amorphous Ga-Zn-O with Ga:Zn = 2:1, Ga atom (bonded to 4 O at 1.82 to 1.96 Å), defect-free, quenched sample 3 by DFT (r2SCAN) (remark: such values missed their lab check; a learned potential made the glass) => quadrupole coupling C_Q of ⁷¹Ga 18.1 MHz, field-gradient asymmetry η 0.81
amorphous Ga2O3, Ga atom (bonded to 4 O; to 5 O without the defect; 2.31 Å from the defect) at an O vacancy (charge 0; the missing O was bonded to 3 Ga; nearest metals Ga at 1.4 Å, Ga at 1.7 Å, Ga at 2.3 Å, Ga at 3.3 Å and Ga at 3.4 Å) by DFT (r2SCAN) (remark: such values missed their lab check; a learned potential made the glass; includes a lasting rearrangement of the glass) => quadrupole coupling C_Q of ⁷¹Ga 33.1 MHz, field-gradient asymmetry η 0.42
amorphous Ga-Zn oxide (Ga:Zn = 1:1), Ga atom (bonded to 4 O; 3.88 Å from the defect) at an O vacancy holding two H (charge 0; as two H on metals; the missing O was bonded to 2 Ga and 1 Zn; nearest metals Ga at 1.7 Å, Ga at 2.0 Å, Zn at 2.4 Å, Zn at 3.0 Å and Zn at 3.3 Å) by LAK on r²SCAN geometries (remark: such values missed their lab check; a learned potential made the glass) => quadrupole coupling C_Q of ⁷¹Ga 14.5 MHz
amorphous Ga-Zn-O with Ga:Zn = 1:2, Ga atom (neighbours O at 1.82, 1.88 and 1.88 Å; H at 1.59 Å; nearest metal Zn at 2.82 Å; 1.59 Å from the defect) at interstitial H (charge -1; as H on metal; nearest metals Ga at 1.6 Å, Zn at 1.7 Å, Zn at 2.8 Å, Ga at 3.1 Å and Zn at 3.4 Å) by LAK on r²SCAN geometries (remark: such values missed their lab check; a learned potential made the glass; usually not the lowest form at this charge; includes a lasting rearrangement of the glass) => quadrupole coupling C_Q of ⁷¹Ga 9.5 MHz, field-gradient asymmetry η 0.33